DFT results

| Formula | Space group | Case | Method | Average volume per atom [A^3/atom] |
|---|---|---|---|---|
| Ga$_{3}$AsP$_{2}$O$_{12}$ | C2, No. 5 | -0.8% biaxial strain in the (001) plane | CHGNet 0.3.0 (machine-learned potential) | 13.9 |